According to PBEsol, BaSr2CaS4 (P2/m, no. 10) has an energy of formation of -2.16 eV per atom.
At the GAM level, RbKLi2Se2 (P4mm, no. 99) shows an energy of formation of -0.96 eV per atom.
At the optB88-vdW level, Ru2Rh2Co (Immm, no. 71) shows a net moment of 0.18 μB per atom.
At the HSE06 level, Sn2HfF8 (C2/m) shows a computed band gap of 5.07 eV.